{"compound": "hydrogen abstraction from CH3OH* by acac*, yielding CH3O* and Hacac*, on Ru(0001)", "system": "Hacac: acetylacetone (enol), acac: acetylacetonate", "method": "optB88-vdW//rev-vdW-DF2", "remark": "not checked against measurements", "energy change of the surface reaction, each species adsorbed on its own [eV]": -0.09}
{"compound": "bare Mo(110)", "system": "reaction MoCl5 → MoCl4* + Cl* at a full inhibitor layer of 1-hexyne (bound by BuCCH → C6H9* + ½ H2; 5.9 per nm²), less one molecule per cell,, 1.54 nm² cell", "method": "optB88-vdW//r2SCAN+rVV10", "remark": "not checked against measurements; other bonds change too; the inhibitors move aside, over an unknown barrier", "ΔE_r for forming the adsorbed products from the non-interacting reactants [eV]": -1.77}